{"formula": "Cu10NiCo3", "sg": "C2", "xc": "HISS", "computed bandgap [eV]": 0.0}
{"formula": "InRbSbH", "sg": "R3m", "xc": "PBEsol0", "computed bandgap [eV]": 1.9}
{"formula": "Bi2Ni3Te2", "sg": "C2/m", "xc": "r2SCAN+rVV10", "computed bandgap [eV]": 0.0}
{"formula": "Bi4PdRh", "sg": "P4/mmm", "case": "(101) slab, film thickness 15.4 Å", "xc": "HSE06", "computed bandgap [eV]": 0.0}